- Sr4CaZn [No. 123]: DFT (r2SCAN) cell parameter a 4.030 Å, c 16.45 Å, density 2.834 g/cm^3, ⟨d_NN⟩ 3.714 Å, d_min(Ca–first shell) 4.030 Å, longest Ca–X distance (X = first-shell neighbor) 4.151 Å
- C6H3Cl3 [No. 15], biaxially strained by -1.6% in the (001) plane: r2SCAN+D3(BJ) harmonic mean of the directional hole effective masses 1.853 m0, energy difference ΔE with respect to the unstrained lattice 0.586 meV atom⁻¹, average in-plane stress (tensile positive) -0.356 GPa
- Co2SiGe [Cm], +1.6% uniaxial strain along [001]: DFT-PBEsol mean atomic volume 12.2 A^3/atom
- cesium lead iodide dibromide [No. 36]: PBE0 calculated minimum vertical band gap 4.348 eV
- SrLiTeF [P4/nmm]: hybrid DFT (HSE06) enthalpy of formation -2.47 eV/atom
- SbNiH6 [No. 148], 3 GPa: DFT (r2SCAN) density of states within about 0.2 eV of the Fermi energy 0.169 states/eV per atom
- WIr2Co [No. 38]: HSE12s calculated bandgap energy 0.00 eV
- ordered PbGe0.2Sn0.8 [No. 160]: DFT (LDA) mean atomic volume 36.2 A^3/atom